Calculated properties

| Crystal | System | Theory | E_vac − E_VBM [eV] |
|---|---|---|---|
| Mg₂SeI₂ | nanosheet | HSE06 hybrid DFT | 6.80 |